Calculated properties

monoclinic LiBa4Mo2N7 (space group P2/c) by DFT (r2SCAN) -> formation energy -1.04 eV per atom
hexagonal Hf2Mn3Ge (space group P6_3/mmc), (10-10)-oriented surface by DFT (r2SCAN) -> work function 4.36 eV
monoclinic Lu2Zr2O7 (space group C2/m) by r2SCAN+rVV10 -> volume 15.6 Å³ per atom
tetragonal LiSi (space group I4_1/a), (211)-oriented surface by DFT (r2SCAN) -> work function 3.37 eV
BaZnGeS4 (space group I222) by DFT (r2SCAN) -> magnetic moment 0.00 μB per atom
monoclinic AgNb2Te4 (space group C2/m) by DFT-PBEsol -> volume 24.3 Å³ per atom
LaIrO3 (space group Pnma), interstitial B by DFT (r2SCAN) -> binding energy of one added B atom -0.79 eV, volume that one added B atom takes up 9.3 Å³, change of the cell's net moment with one B atom added 1 μB
LiCa3OsO6 (space group R-3c) by DFT (r2SCAN) -> bulk modulus 112 GPa
Y5Zn2 (space group C2/c) by DFT (r2SCAN) (remark: the magnetic order is undecided) -> magnetic moment 0.09 μB per atom
orthorhombic Y2GaGe2 (space group Immm) by DFT (r2SCAN) -> shear modulus 47 GPa, Young's modulus 117 GPa
monoclinic Cd2Sn2As3P (space group C2) by HSE06+D3 -> calculated band gap 0.66 eV
hexagonal Ti3Rh2Cd3 (space group P-62m) by DFT (r2SCAN) -> density 8.29 g/cm³, energy above competing phases 32 meV/atom, cohesive energy 3.94 eV/atom, states at Fermi level 0.53 per eV per atom
rhombohedral Ba2Ca2Al15 (space group R-3m), (01-15)-oriented surface by DFT-PBEsol -> surface energy 0.74 J/m²
monoclinic BiInS (space group C2/m), neutral missing S atom (VS), at the S-rich extreme by r2SCAN+rVV10 -> formation energy 2.57 eV
tetragonal ordered Cd0.5Zn0.5Te (space group I-42d) by r2SCAN+rVV10 -> density 5.77 g/cm³, energy above competing phases 4 meV/atom, cohesive energy 2.53 eV/atom
hexagonal close-packed Ti, (0001)-oriented surface, slab: large by DFT (r2SCAN) -> adsorption energy of F by r2SCAN -3.159 eV
orthorhombic CoPd (space group Cmcm) by DFT (r2SCAN) -> magnetic moment 1.20 μB per atom; vs experimental value: CoPd (Fm-3m): saturation moment per atom 1.16 μB (extrapolated to 0 K and infinite field, magnetic induction)
NiAs-type NiSb by DFT (r2SCAN) -> lowest plasma frequency of any direction 6.26 eV, highest plasma frequency of any direction 6.56 eV, plasma frequency along a 6.56 eV, plasma frequency along b 6.56 eV, plasma frequency along c 6.26 eV, root-mean-square Fermi velocity 8.15 10⁵ m/s
SbOBr (space group P4/nmm), (001) surface by HSE06, as a correction to r2SCAN+rVV10 -> ionisation energy by HSE06 6.96 eV, electron affinity by HSE06 4.73 eV
NbMo4Si3 (space group I4/mcm), (301) surface by DFT (r2SCAN) -> surface energy 2.48 J/m²
monoclinic Cu2MgSiSeS3 (space group Cm) by r2SCAN+rVV10 -> volume 19.1 Å³ per atom
Bi2Sn2Se5 (space group P-3m1) by r2SCAN+rVV10 -> volume 28.1 Å³ per atom
orthorhombic Ba2GdInSe5 (space group Cmc2_1) by DFT (r2SCAN) -> shear modulus 21 GPa, Young's modulus 53 GPa
orthorhombic GaOF (space group Pmn2_1) by hybrid DFT (HSE06) -> volume 10.5 Å³ per atom